DFT results

| crystal | system | functional | remark | result |
|---|---|---|---|---|
| amorphous In-Ga-Zn oxide (In:Ga:Zn = 1:2:1) | Ga atom (neighbours O at 1.80, 1.85 and 1.86 Å; nearest metal Zn at 2.81 Å; 1.59 Å from the defect) with the most spin in its sphere at an O vacancy with one H 2.0 Å away (charge 0; as H on metal; the missing O was bonded to 2 Ga and 1 Zn; the metals nearest to the vacant site are Ga at 1.6 Å, Zn at 2.1 Å, Ga at 2.3 Å, Ga at 3.1 Å and Zn at 3.1 Å) | HSE06 on r2SCAN geometries | not checked against measurements; a learned potential made the glass; this method's Ga and In couplings were 30 to 70% too small in two measured radicals; the isotropic part lacks core polarization; this form is never the stable one in HSE06 | A_iso(⁶⁹Ga) 1492 MHz; principal ⁶⁹Ga hyperfine coupling constant of smallest magnitude 1415 MHz; intermediate-magnitude ⁶⁹Ga A-tensor principal component 1419 MHz; largest-magnitude principal value of the ⁶⁹Ga hyperfine tensor 1640 MHz |
| amorphous InGaZnO4 (cooled at 270 K/ps) | metal with the most spin at an O vacancy holding one H (charge 0; with one electron trapped on metals) | LAK on r2SCAN geometries | not checked against measurements; a learned potential made the glass; the isotropic part lacks core polarization; such forms are almost never the stable ones; most sites may ionize in a larger cell | mean isotropic ⁶⁹Ga HFC over 5 sites where that is Ga 2021 MHz; isotropic ⁶⁹Ga hyperfine coupling, lowest of 5 sites where that is Ga 1145 MHz; max. A_iso(⁶⁹Ga) of 5 sites where that is Ga 4352 MHz; 1σ scatter of the ⁶⁹Ga Fermi contact term A_iso across 5 sites where that is Ga 1321 MHz |
| amorphous ternary oxide containing indium and gallium in a mole ratio of 1 to 2 | Ga atom (neighbours O at 1.82, 1.88 and 1.98 Å; H at 2.13 Å; nearest metal Ga at 3.06 Å; 1.82 Å from the defect) with the most spin in its sphere at an O vacancy holding one H (charge 0; as H on metal; the missing O was bonded to 1 In and 2 Ga; nearest metals Ga at 1.8 Å, Ga at 1.9 Å, In at 2.5 Å, In at 3.3 Å and Ga at 3.4 Å) | r2SCAN meta-GGA | not checked against measurements; a learned potential made the glass; this method's Ga and In couplings were 30 to 70% too small in two measured radicals; the isotropic part lacks core polarization; this form is never the stable one in HSE06 | A_iso(⁶⁹Ga) 2279 MHz; principal ⁶⁹Ga hyperfine coupling constant of smallest magnitude 2219 MHz; intermediate-magnitude ⁶⁹Ga A-tensor principal component 2220 MHz; largest-magnitude principal value of the ⁶⁹Ga hyperfine tensor 2397 MHz |
| amorphous oxide with a metal composition of In:Ga:Zn = 1:4:1 | Ga atom (neighbours O at 1.84, 1.94, 2.00 and 2.06 Å; H at 1.57 Å; nearest metal Ga at 2.92 Å; 1.57 Å from the defect) at an O vacancy with one H 2.3 Å away (charge 0; as H on metal; the missing O was bonded to 1 In and 2 Ga; the metals nearest to the vacant site are Ga at 1.7 Å, Ga at 2.0 Å, In at 2.2 Å, Zn at 3.1 Å and Ga at 3.2 Å) | r2SCAN meta-GGA | not checked against measurements; a learned potential made the glass; this method's Ga and In couplings were 30 to 70% too small in two measured radicals; the isotropic part lacks core polarization; this form is never the stable one in HSE06 | A_iso(⁶⁹Ga) -94.0 MHz; principal ⁶⁹Ga hyperfine coupling constant of smallest magnitude -77.0 MHz; intermediate-magnitude ⁶⁹Ga A-tensor principal component -102 MHz; largest-magnitude principal value of the ⁶⁹Ga hyperfine tensor -105 MHz |